Calculated properties

We ran hybrid DFT (HSE06) on monoclinic V2CuSe4 in C2/m and found that its computed band gap is 0.00 eV.
When WAlSe4 in Cmmm is calculated with DFT (PBEsol), the computed band gap is 0.00 eV.
We ran DFT-LDA on hexagonal YbKS2 in P63/mmc and found that its computed band gap is 0.00 eV.
When monoclinic PtHf3S4Te4 in P2/m (+2% (100) biaxial strain) is calculated with MVS, the computed band gap is 0.00 eV.
We ran hybrid DFT (HSE06) on tetragonal VRb2SeCl5 in I4mm (using the Rb2NbSeCl5 cell parameters) and found that its computed band gap is 2.06 eV.
We ran evGW@r2SCAN on GaAlPAs in Pmm2 and found that its computed band gap is 2.03 eV.
We ran OFR2 on tetragonal PdTi in P4/nmm and found that its computed band gap is 0.00 eV.
When tetragonal CuCoNb2 in I4/mmm (+3% [110] uniaxial strain) is calculated with SG4, the computed band gap is 0.00 eV.